Within r2SCAN, the (010) facet of Au₂Al [Cmc2₁] (d_slab = 8.8 Å) is found to have a work function of 4.7 eV. Within r2SCAN+rVV10, a neutral missing niobium atom (next to 3 Al, 3 Co, 9 Fe and 1 Nb) in Nb₃Fe₇CoAl [P3m1] (relative to the pure elements, supercell of 36 atoms) (remark: not the ground state; doubtful: it includes the strain energy of another functional's geometry) is found to have an E_form of 3.6 eV.